NbHfY₂Si₂ (P-4m2, no. 115) (at the lattice parameters of Y₂TaNbSi₂) was studied in r²SCAN, where its ρλ product along [001] equals 35.88 10⁻¹⁶ Ω m².
Within r²SCAN, Zn₂YGe₂ (P-3m1, no. 164) is found to have a ρλ product along [001] of 13.30 10⁻¹⁶ Ω m².
HfV5 (P-3m1) (on the lattice of NbV5) was studied in r²SCAN, where its ρλ product along [001] equals 6.867 10⁻¹⁶ Ω m².
ZrSe (P63/mmc) was studied in GGA-PBEsol, where its ρλ product along [001] equals 22.33 10⁻¹⁶ Ω m².
NbTi2InB (P4/mmm) (on the lattice of HfTi2InB) was studied in r²SCAN, where its ρλ product along [001] equals 10.86 10⁻¹⁶ Ω m².
AuAl (P-6m2, no. 187) ((1+1) SL) was studied in GGA-PBEsol, where its ρλ product along [001] equals 8.288 10⁻¹⁶ Ω m².
AuCaB (P-6m2, no. 187) (at the lattice parameters of CaIrB) was studied in r²SCAN, where its ρλ product along [001] equals 51.56 10⁻¹⁶ Ω m².
LaPt2As2 (I4/mmm) was studied in r²SCAN, where its ρλ product along [001] equals 18.34 10⁻¹⁶ Ω m².